Computed values

Within HSE06, Ba2HfZrSn4O14 (C2) is found to have a hole mass (harmonic mean over directions) of 2.020 m_e and an energy of mixing from BaZrSn2O7 and BaHfSn2O7 in the C2 structure of 0.120 meV/atom.

Within LAK, orthorhombic Ni6TiSi3Ge (Amm2) (remark: doubtful: it includes the strain energy of another functional's geometry) is found to have a formation energy of -0.4 eV/atom.

Gallium substituting for aluminum in cubic ScCu4Al (F-43m) (on 1 of 4 sublattice sites) was studied in GAM, where its density of states within about 0.4 eV of the Fermi level equals 0.302 states/eV per atom.

Within AM05, monoclinic VP2O7 (P2_1) is found to have a calculated widest gap near the Fermi level of 1.642 eV and a calculated gap between filled and empty levels of 0.000 eV.

Within LDA, tetragonal Na2PdH4(100) (I4/mmm) (13.1 Å thick layer) is found to have an electron affinity of 3.8 eV.

trigonal Ni3CuAl6 (P3m1) was studied in PBEsol, where its elastic constant C33 equals 289.2 GPa, its elastic constant C44 equals 93.83 GPa and its Poisson's ratio (Hill average) equals 0.225.

The (001) surface of PbS2 (Pnnm) (10.9 Å film) was studied in HISS (remark: doubtful: it includes the strain energy of another functional's geometry), where its surface energy equals 0.3 J/m2.

orthorhombic Ba3Cu2O5(010) (Immm) (4.0 Å thick layer) was studied in PBEsol+DMFT, where its largest lasting moment of a d shell in the paramagnet equals 0.793 μB and its largest instantaneous moment of a d shell equals 0.924 μB.

Within HSE06, orthorhombic Ru2PtAl3 (Cmmm) is found to have a calculated band gap of 0.0 eV.

Within rVV10, S substituting for I in AuI (Cmme) (1 in 16) is found to have a substitution energy of 1.1 eV.

A neutral Zr vacancy in Zr4ZnGa (P4/mcc) (24-atom cell, from the pure elements) was studied in HSE06 (remark: doubtful: it includes the strain energy of another functional's geometry), where its formation energy equals 3.2 eV.

Within HISS+SOC, tetragonal MoIr(110) (P4/mmm) (9.7 Å thick layer) is found to have a density of states within about 0.2 eV of the Fermi level of 0.605 states/eV per atom.

Within HSE06, silicon substituting for aluminum (site 2 of 3) in triclinic In2GaAl3As6 (P1) (on 1 of 12 sublattice sites) is found to have a calculated widest gap near the Fermi level of 1.256 eV and a calculated gap between filled and empty levels of 0.000 eV.

A (010)-oriented film of Ca2Pt2Cd (thickness ≈ 9 Å, Pd substituted for the outermost Pt) was studied in r²SCAN, where its work function equals 3.3 eV.

Fe3CoB4 (Cm) was studied in PBEsol, where its density of states within about 0.4 eV of the Fermi level equals 0.768 states/eV per atom, its spin polarisation near the Fermi level equals -41.81 %, its shear modulus (Hill average) equals 102.0 GPa, its Young's modulus (Hill average) equals 272.2 GPa, its highest zone-centre vibration of the computed cell equals 676.8 cm⁻¹ and its largest spin moment on one atom equals 0.875 μB.

monoclinic Nb2RuIr3 (P2/m) was studied in HISS, where its density of states within about 0.4 eV of the Fermi level equals 0.276 states/eV per atom.

A neutral chlorine-site vacancy in trigonal CsMnBiCl6 (P312) (27-atom supercell, referenced to the pure elements) was studied in MACE-MPA-0 (machine-learned potential), where its formation energy equals 2.4 eV.

Within r²SCAN, the (100) surface of Fe3Al4 (I4/mmm) (7.4 Å film) is found to have a density of states within about 0.2 eV of the Fermi level of 0.533 states/eV per atom, a spin polarisation near the Fermi level of -23.61 % and a largest spin moment on one atom of 2.870 μB.

Within AM05, orthorhombic SrAu2AgGe(010) (Imm2) (9.0 Å thick layer) is found to have a density of states within about 0.2 eV of the Fermi level of 0.409 states/eV per atom.

tetragonal IrRhGe4(110) (I4_1/amd) (8.3 Å thick layer) was studied in PBEsol, where its work function equals 4.7 eV.

Within LDA, tetragonal CoNi2Cu(100) (I4/mmm) (5.2 Å thick layer) is found to have a surface energy of 3.1 J/m2.

monoclinic LiAuS2(100) (C2/m) (16.8 Å thick layer) was studied in AM05, where its electron affinity equals 5.6 eV.

Within r²SCAN, tin substituting for zirconium (next to 2 C and 4 N) in tetragonal HfZrCN (P4mm) (on 1 of 12 sublattice sites) is found to have a density of states within about 0.4 eV of the Fermi level of 0.224 states/eV per atom.

Within PBEsol, rhombohedral Ru2IrCo4(11-20) (R3m) (3.9 Å thick layer) is found to have a surface energy of 3.0 J/m2.

monoclinic Pd2Au3In2 (C2/m) was studied in vdW-DF3-opt2, where its density of states within about 0.2 eV of the Fermi level equals 0.306 states/eV per atom.

Within PBEsol, MoPd3Se8 (R-3) (remark: doubtful) is found to have an energy of mixing from PdSe2 and MoSe2 in the Pa-3 structure of -60.26 meV/atom.

Within LDA, orthorhombic PtAu4Ag(010) (Cmc2_1) (14.8 Å thick layer) (remark: doubtful: it includes the strain energy of another functional's geometry) is found to have a surface energy of 1.4 J/m2.

The (100) surface of ZrMnPt2 (I4/mmm) (12.0 Å film) was studied in mBEEF, where its net magnetic moment equals 1.0 μB/atom.

Within PBEsol+U+SOC, TbTlSe2 (R-3m) is found to have a largest spin moment on one atom of 5.853 μB and a largest orbital moment on one atom, in size of 1.972 μB.

orthorhombic Ca6IrAg5(100) (Cmmm) (7.6 Å thick layer) was studied in HSEsol (remark: doubtful), where its density of states within about 0.2 eV of the Fermi level equals 0.354 states/eV per atom.

Within r²SCAN, a neutral Hf vacancy (site 3 of 3) in Hf3NbAl2C2 (P3m1) (32-atom cell, from the pure elements) is found to have a formation energy of 6.0 eV.

Within r2SCAN+SOC, a neutral rhodium-site vacancy (13-fold site) in tetragonal YSc2Rh3 (P4/mmm) (24-atom host supercell) is found to have a density of states within about 0.4 eV of the Fermi level of 0.482 states/eV per atom.